{"formula": "hexagonal TaSnSe2(11-20) surface", "sg": "P-6m2", "case": "film 8.5 angstroms in thickness", "xc": "HSE06", "workfunction [eV]": 4.21}
{"formula": "cubic CrFeSi(110) surface", "sg": "F-43m", "case": "film 5.6 angstroms in thickness", "xc": "r2SCAN", "remark": "doubtful", "mean nearest-neighbor separation [Å]": 2.298, "height difference between the highest and lowest nuclei in the film [Å]": 3.860, "minimum nearest-neighbour distance [Å]": 2.282}
{"formula": "tetragonal YTi2Pd9", "sg": "P4/mmm", "case": "copper-for-palladium substitution (site 4 of 4), on 1 of 18 sublattice sites", "xc": "vdW-DF2", "remark": "doubtful: it includes the strain energy of another functional's geometry", "energy of substitution [eV]": 0.68}
{"formula": "tetragonal Zr2Pt2GaBi(110) surface", "sg": "I-42d", "case": "film 11.2 angstroms in thickness", "xc": "MS0", "workfunction [eV]": 3.94}
{"formula": "trigonal Mo7CrN8", "sg": "P3m1", "xc": "HSE12s", "mean density of states in a window of roughly ±0.4 eV centred on EF [states/eV per atom]": 0.276}
{"formula": "tetragonal Ca3Zn2Ga(110) surface", "sg": "P4/mmm", "case": "film 10.2 angstroms in thickness", "xc": "PBEsol", "remark": "doubtful", "mean density of states in a window of roughly ±0.2 eV centred on EF [states/eV per atom]": 0.595}
{"formula": "tetragonal ordered Ba0.25Ca0.75Se", "sg": "P4/mmm", "xc": "HSE06", "calculated minimum vertical band gap [eV]": 2.839, "hole effective mass (harmonic mean over directions) [m_0]": 0.426}
{"formula": "KNaGdTaO5", "sg": "P4/nmm", "case": "(100) surface, 11.3 Å film", "xc": "HSE06", "max. atomic spin moment ms [μ_B]": 6.949}
{"formula": "orthorhombic MoP2", "sg": "Cmc21", "case": "gadolinium-for-molybdenum substitution, on 1 of 12 sublattice sites", "xc": "r2SCAN", "remark": "doubtful: it includes the strain energy of another functional's geometry", "energy of substitution [eV]": 1.25}
{"formula": "hexagonal AgCuFe2O4", "sg": "P-6m2", "xc": "r2SCAN", "cell parameter a [Å]": 3.027, "lattice parameter c [Å]": 11.97}
{"formula": "YIr2O6", "sg": "P-31m", "case": "(11-20) surface, 5.2 Å film", "xc": "HSE12s", "remark": "not the ground state", "max. atomic spin moment ms [μ_B]": 0.678}
{"formula": "orthorhombic RuN2", "sg": "Pnnm", "case": "bismuth-for-ruthenium substitution, on 1 of 8 sublattice sites", "xc": "HSE06", "remark": "doubtful: it includes the strain energy of another functional's geometry", "energy of substitution [eV]": 3.31}